{"compound": "zinc blende GaN with Gd on 41.7% of the cation sites", "system": "stress-free, one quasi-random Ga28Gd20N48 cell", "method": "HSE06 on r²SCAN+rVV10 geometries", "remark": "not checked against measurements", "energy referenced to the wurtzite polymorph [meV per formula unit]": 76.3}
{"compound": "amorphous In-Zn oxide (In:Zn = 1:1)", "system": "O atom (neighbours Zn at 2.02 Å (which has 4 O), In at 2.11 Å (6 O), In at 2.14 Å (6 O), In at 2.19 Å (6 O)), defect-free, quenched sample 3, 1 eV broadening, energy scale calibrated to ZnO's measured peak", "method": "r²SCAN with half a core hole", "remark": "such values missed their lab check; a learned potential made the glass", "O K-edge absorption threshold (taken at a cross-section of 0.25 Mb) [eV]": 531.44, "center of gravity of the O K-edge absorption from 528 to 548 eV [eV]": 538.56, "energy position E_max of the only O K-edge XAS maximum [eV]": 538.0}